Calculated properties

MgAuGaSe3 (space group Cm), on the lattice of MgAgGaSe3 by DFT (r2SCAN) → average nearest-neighbor distance ⟨dNN⟩ 2.443 Å, Au-site bond length averaged over the 4 nearest neighbours 2.670 Å
Ag2BiAsO6 (space group C2), +2.4% uniaxial strain along [100], other dimensions held by DFT (r2SCAN) → average nearest-neighbor distance ⟨dNN⟩ 1.981 Å, shortest center-to-vertex distance in the Bi coordination polyhedron 2.122 Å, longest Bi bond length in the first coordination shell 2.155 Å
KMg4Sb3 (space group R-3m), +3% biaxial strain in the (0001) plane, other dimensions held by hybrid DFT (HSE06) → average nearest-neighbor distance ⟨dNN⟩ 2.936 Å, shortest center-to-vertex distance in the Mg coordination polyhedron 2.744 Å, longest Mg bond length in the first coordination shell 3.039 Å
A-lanthanum oxide, +1.8% shear strain between [1-100] and [0001] by DFT (r2SCAN) → average nearest-neighbor distance ⟨dNN⟩ 2.435 Å, shortest center-to-vertex distance in the La coordination polyhedron 2.366 Å, longest La bond length in the first coordination shell 2.760 Å
Cd3Sn3Se2Te4 (space group C2/m), on the lattice of Pb3Sn3Se2Te4 by DFT (r2SCAN) → average nearest-neighbor distance ⟨dNN⟩ 2.977 Å, Cd-site bond length averaged over the 6 nearest neighbours 3.119 Å
LaNaS2 (space group R3m), on the lattice of LaInS2 by hybrid DFT (HSE06) → average nearest-neighbor distance ⟨dNN⟩ 2.938 Å, Na-site bond length averaged over the 7 nearest neighbours 3.411 Å
PtAg3 (space group Pm-3m), +3% uniaxial strain along [111], other dimensions held by DFT (r2SCAN) → average nearest-neighbor distance ⟨dNN⟩ 2.865 Å, shortest center-to-vertex distance in the Pt coordination polyhedron 2.865 Å, longest Pt bond length in the first coordination shell 2.922 Å
SrPbSe2 (space group R-3m), on the lattice of BaPbSe2 by DFT (r2SCAN) → average nearest-neighbor distance ⟨dNN⟩ 3.207 Å, Sr-site bond length averaged over the 6 nearest neighbours 3.211 Å
ordered W0.5Mo0.5S2 (space group P-6m2), +4.5% biaxial strain in the (0001) plane, other dimensions held by r2SCAN+D3(BJ) → average nearest-neighbor distance ⟨dNN⟩ 2.439 Å, shortest center-to-vertex distance in the S coordination polyhedron 2.438 Å, longest S bond length in the first coordination shell 2.441 Å
Zr4CN2O (space group P2/m), on the lattice of Ti4CN2O by DFT (r2SCAN) → average nearest-neighbor distance ⟨dNN⟩ 2.120 Å, Zr-site bond length averaged over the 6 nearest neighbours 2.134 Å
Zr2Nb (space group I4/mmm), on the lattice of Ta2Nb by DFT (r2SCAN) → average nearest-neighbor distance ⟨dNN⟩ 2.814 Å, Zr-site bond length averaged over the 8 nearest neighbours 2.886 Å
TiNb2N (space group P4/nmm), on the lattice of HfNb2N by DFT (r2SCAN) → average nearest-neighbor distance ⟨dNN⟩ 2.236 Å, Ti-site bond length averaged over the 5 nearest neighbours 2.255 Å
Cd3Ga3As3SeS2 (space group Cm), on the lattice of Cd3Ga3Sb3SeS2 by DFT (r2SCAN) → average nearest-neighbor distance ⟨dNN⟩ 2.529 Å, As-site bond length averaged over the 4 nearest neighbours 2.622 Å
Au4CuSi (space group Cmmm), on the lattice of Au4CuGa by DFT (r2SCAN) → average nearest-neighbor distance ⟨dNN⟩ 2.679 Å, Si-site bond length averaged over the 12 nearest neighbours 2.766 Å
In5N4 (space group R-3m), on the lattice of Sc5N4 by r2SCAN+D3(BJ) → average nearest-neighbor distance ⟨dNN⟩ 2.272 Å, mean distance between the In site and its first-shell neighbors 2.273 Å
ScPdNi4 (space group F-43m), +3% uniaxial strain along [110], other dimensions held by DFT (r2SCAN) → average nearest-neighbor distance ⟨dNN⟩ 2.508 Å, shortest center-to-vertex distance in the Pd coordination polyhedron 2.778 Å, longest Pd bond length in the first coordination shell 2.964 Å
SrGa3Si (space group I4mm), on the lattice of SrAl3Si by DFT (r2SCAN) → average nearest-neighbor distance ⟨dNN⟩ 2.755 Å, mean distance between the Ga site and its first-shell neighbors 2.620 Å
KAlSiO4 (space group I-4), +3.6% biaxial strain in the (110) plane, other dimensions held by DFT (r2SCAN) → average nearest-neighbor distance ⟨dNN⟩ 1.832 Å, shortest center-to-vertex distance in the O coordination polyhedron 1.626 Å, longest O bond length in the first coordination shell 1.757 Å
Ti4Ru3Cu (space group Pmmm), on the lattice of Ti4Co3Cu by DFT (r2SCAN) → average nearest-neighbor distance ⟨dNN⟩ 2.597 Å, Ru-site bond length averaged over the 8 nearest neighbours 2.607 Å
ordered Rb0.5K0.5MgAs (space group P4mm), on the lattice of RbKMg2P2 by DFT (r2SCAN) → average nearest-neighbor distance ⟨dNN⟩ 2.926 Å, As-site bond length averaged over the 4 nearest neighbours 2.676 Å
TiS2 (space group C2/m), on the lattice of ZrS2 by DFT (r2SCAN) → average nearest-neighbor distance ⟨dNN⟩ 2.430 Å, Ti-site bond length averaged over the 6 nearest neighbours 2.523 Å
cesium iodate (space group R3m) by hybrid DFT (HSE06) (remark: doubtful: two programs disagree under PBEsol) → average nearest-neighbor distance ⟨dNN⟩ 2.084 Å
Ba4MgAl (space group P4/mmm), on the lattice of Ba4MgIn by DFT (r2SCAN) → average nearest-neighbor distance ⟨dNN⟩ 3.681 Å, Al-site bond length averaged over the 8 nearest neighbours 3.614 Å
BaAuO2 (space group P63/mmc), +1.12% shear strain between [0001] and [11-20] by DFT (r2SCAN) → average nearest-neighbor distance ⟨dNN⟩ 2.102 Å, shortest center-to-vertex distance in the Au coordination polyhedron 1.911 Å, longest Au bond length in the first coordination shell 1.911 Å